First-principles data

Formula & Symmetry & Theory & Result \\
\hline
Ni-Rh compound Ni$_2$Rh & Cmcm & DFT-r2SCAN & electrons per atom (filled shells, Ni 3d) 8.7; band centre from the Fermi level (filled shells, Ni 3d) -2.32 eV; electrons per atom (filled shells, Rh 4d) 8.3; band centre from the Fermi level (filled shells, Rh 4d) -3.06 eV \\
francium magnesium hydride (Fr$_2$MgH$_4$) & I4/mmm & DFT-r2SCAN & electrons per atom (filled shells, H 1s) 1.7; band centre from the valence band top (filled shells, H 1s) -1.21 eV \\
Mg-Pd-In compound Mg$_2$PdIn & P4/mmm & DFT-r2SCAN & electrons per atom (filled shells, Pd 4d) 9.7; band centre from the Fermi level (filled shells, Pd 4d) -3.33 eV; electrons per atom (filled shells, In 5s) 1.4; band centre from the Fermi level (filled shells, In 5s) -5.53 eV; electrons per atom (filled shells, In 5p) 2.8; band centre from the Fermi level (filled shells, In 5p) -3.02 eV \\
Sr-Rh-Ir-Ga compound SrRh$_2$IrGa$_4$ & R-3m & DFT-r2SCAN & electrons per atom (filled shells, Rh 4d) 8.4; band centre from the Fermi level (filled shells, Rh 4d) -2.63 eV; electrons per atom (filled shells, Ir 5d) 8.1; band centre from the Fermi level (filled shells, Ir 5d) -3.27 eV; electrons per atom (filled shells, Ga 4s) 1.1; band centre from the Fermi level (filled shells, Ga 4s) -6.99 eV \\